Calculated properties

rhombohedral Pu3Pd4 in R-3 by r2SCAN meta-GGA => magnitude of ms(Pu) with SOC 4.63 μ_B, net spin magnetisation including spin-orbit coupling 15.31 μB per formula unit
monoclinic NiRhB in C2/m by r2SCAN meta-GGA => Drude plasma energy ħΩ_p 4.13 eV, rms electron group velocity at EF 3.35 ×10⁵ m/s, bulk resistivity × electron mean free path 10.4 ×10⁻¹⁶ Ω m², minimum plasma energy ħω_p 3.90 eV, maximum plasma frequency 4.33 eV, ρλ along the most favorable axis 9.57 ×10⁻¹⁶ Ω m²
orthorhombic MgAg14Al in Amm2 by r2SCAN meta-GGA => DOS(EF) 0.33 per eV per atom
tetragonal La2AgZn4Si3 in P-4m2 by r2SCAN meta-GGA => ⟨q_Bader⟩(La) 1.49 e, ⟨q_Bader⟩(Ag) -0.56 e, ⟨q_Bader⟩(Zn) -0.04 e, ⟨q_Bader⟩(Si) -0.76 e
orthorhombic Sc2CuSn6 in Cmmm by r2SCAN meta-GGA (remark: metallic, and in good metals electrons carry most of the heat) => Pugh's ductility index (B/G) 1.88, vl 4.15 km/s, sound velocity vT (shear mode) 2.31 km/s, vm 2.57 km/s, θD 270 K, κL,min 0.60 W m⁻¹ K⁻¹
orthorhombic Rb2PdI3F in Amm2 by r²SCAN + spin-orbit coupling => spin splitting ΔEVB 0.00 meV, valence-band spin-splitting coefficient α 0.11 eV Å, spin-splitting energy ΔE (CB) 0.00 meV, linear spin-splitting coefficient of the conduction band 0.11 eV Å
monoclinic Ag3NiBr8 in C2/m by r²SCAN+U+rVV10 => Ag 4d contribution to N(EF) in states per eV per Ag atom 0.51, Ni 3d contribution to N(EF) in states per eV per Ni atom 0.019, Br 4p contribution to N(EF) in states per eV per Br atom 0.51
orthorhombic Pt8Au in Immm by r2SCAN meta-GGA => reflectivity at 450 nm 69 %, reflectivity at 550 nm 75 %, reflectivity at 633 nm 77 %, reflectivity at 650 nm 78 %